Sn$_3$Si$_2$C$_3$ (No. 42)
functional: r2SCAN meta-GGA
remark: doubtful: it relaxed to a cell whose proportions differ from the given one's by over 8%
formation energy: 0.62 eV per atom

VTi$_2$Si$_2$C$_5$ (No. 156), +3% (11$\bar{2}$0) biaxial strain
functional: HSE06 hybrid DFT
remark: doubtful: the cells may be in different spin or electronic states, so their differences needn't come from the stated change
density of states within about 0.2 eV of the Fermi level: 0.089 states/eV per atom
spin polarisation near the Fermi level: 98.99 %
largest spin moment on one atom: 0.928 μB
energy relative to the unstrained cell: 12.36 meV/atom
mean in-plane stress, positive in tension: 9.683 GPa

vanadium cobalt nickel silicide V$_3$CoNi$_3$Si$_5$ (No. 160)
functional: MACE-MPA-0 (machine-learned potential)
formation energy: -0.26 eV per atom

barium zirconium titanium oxide Ba$_3$ZrTi$_2$O$_9$ (No. 25)
functional: rSCAN
computed smallest direct gap: 2.921 eV

tantalum platinum selenide TaPt$_3$Se$_8$ (No. 12)
functional: r²SCAN+D3(BJ)
volume: 22.2 Å³ per atom

AuZrPO5 (C2/c)
functional: DFT (PBEsol)
formation energy: -2.22 eV per atom

gold manganese oxide AuMnO$_2$ (No. 166)
functional: DFT (PBEsol)
net magnetic moment: 1.00 μB per atom

Au3Ag4 (Immm)
functional: TM
density of states within about 0.2 eV of the Fermi level: 0.267 states/eV per atom

Ag-Ni-In compound Ag$_{12}$NiIn$_3$ (No. 123)
functional: DFT (PBEsol)
formation energy: 0.00 eV per atom

Ta-Nb-Ru compound Ta$_3$NbRu$_2$ (No. 12)
functional: DFT (PBEsol)
volume: 16.2 Å³ per atom

V-Co compound V$_2$Co (No. 140)
functional: HSE06 hybrid DFT
density of states within about 0.2 eV of the Fermi level: 0.697 states/eV per atom
shear modulus (Hill average): 51.75 GPa
Young's modulus (Hill average): 144.7 GPa
elastic constant C11: 338.1 GPa
elastic constant C12: 231.6 GPa
elastic constant C13: 142.1 GPa

MnGeSe$_4$ (No. 10), alternating spin-up and spin-down (100) planes
functional: v2-sregTM
density of states within about 0.4 eV of the Fermi level: 0.329 states/eV per atom
largest spin moment on one atom: 2.828 μB

Ag5Ge (R32)
functional: optB88-vdW
formation energy: 0.07 eV per atom

Pt-Cu compound Pt$_7$Cu (No. 225), +2% (001) biaxial strain
functional: r2SCAN meta-GGA
density of states within about 0.2 eV of the Fermi level: 1.229 states/eV per atom
energy relative to the unstrained cell: 9.260 meV/atom
mean in-plane stress, positive in tension: 4.811 GPa

Rh-Al-Sn compound Rh$_2$Al$_2$Sn (No. 164)
functional: HSE06 hybrid DFT
elastic constant C33: 266.0 GPa
elastic constant C44: 54.46 GPa
Poisson's ratio (Hill average): 0.315
longitudinal speed of sound in a polycrystal: 5.753 km/s
transverse speed of sound in a polycrystal: 2.990 km/s
elastic Debye temperature: 390.6 K

Mg-Ta-Co compound MgTaCo$_2$ (No. 225), constrained to the MgTaIr$_2$ lattice
functional: SCAN
computed band gap: 0.00 eV

Eu-Pd compound EuPd$_5$ (No. 216)
functional: PET-OMat-S (machine-learned potential)
formation energy: -0.37 eV per atom

strontium cobalt phosphide SrCo$_4$P$_3$ (No. 123), constrained to the SrRh$_4$P$_3$ lattice
functional: r2SCAN meta-GGA
mean distance to the nearest neighbour: 2.403 Å
mean distance from the Co site to its 4 nearest neighbours: 2.296 Å

PbZnSSe (Cm)
functional: MACE-MPA-0 (machine-learned potential)
bulk modulus: 20 GPa

silver hafnium fluoride Ag$_3$HfF$_7$ (No. 8)
functional: SevenNet-0 (machine-learned potential)
remark: without LO-TO splitting
highest zone-center phonon frequency: 518 cm⁻¹

potassium palladium selenide K$_2$PdSe$_2$ (No. 36), constrained to the K$_2$PdS$_2$ lattice
functional: DFT (PBEsol)
hole mass (harmonic mean over directions): 2.159 m_e
median energy of the optical transitions: 3.939 eV

AgCNSe (No. 58)
functional: DD-r²SCANH
computed smallest direct gap: 3.928 eV
median energy of the optical transitions: 8.346 eV

NaC9H7O7 (P-1), -1.5% uniaxial strain along [001], other dimensions held
functional: DFT (PBEsol)
remark: doubtful: the cell isn't fully relaxed
hole mass (harmonic mean over directions): 2.602 m_e
energy relative to the unstrained cell: 0.509 meV/atom
uniaxial stress, positive in tension: -0.890 GPa

tetragonal BaWO$_4$, initial structure: I41/a
functional: r2SCAN meta-GGA
volume: 16.9 Å³ per atom

C$_{10}$H$_8$Cl$_2$AgI$_2$N$_2$ (No. 2)
functional: rVV10
volume: 13.7 Å³ per atom

rubidium niobium oxide Rb$_3$NbO$_4$ (No. 121), +4.5% biaxial strain in (100), no Poisson relaxation
functional: SCAN
computed band gap: 3.38 eV

Cu$_2$GeSSe$_2$ (No. 36), under +3.38% shear between [100] and [010]
functional: DFT (PBEsol)
energy relative to the unstrained cell: 2.166 meV/atom
shear stress: 1.025 GPa

FeS3U (Cmcm, #63), +0.8% [001] uniaxial strain
functional: DFT-LDA
density of states within about 0.2 eV of the Fermi level: 1.372 states/eV per atom
spin polarisation near the Fermi level: 85.24 %
largest spin moment on one atom: 1.562 μB
energy relative to the unstrained cell: 0.422 meV/atom
uniaxial stress, positive in tension: 0.963 GPa

CuZn$_2$P$_2$O$_8$ (No. 2), -2.4% (100) biaxial strain
functional: PBEsol+DMFT
largest lasting moment of a d shell in the paramagnet: 0.874 μB
largest instantaneous moment of a d shell: 0.943 μB

cesium thallium mercury antimonide CsTlHg$_2$Sb$_2$ (No. 164)
functional: MACE-MPA-0+D3(BJ) (machine-learned potential)
volume: 33.7 Å³ per atom

C$_6$H$_{23}$N$_3$NiO$_7$S (No. 2)
functional: HSE06 hybrid DFT
computed band gap: 4.97 eV

indium aluminum selenide InAlSe$_3$ (No. 36)
functional: PET-OMAD-S+D3(BJ) (machine-learned potential)
volume: 24.1 Å³ per atom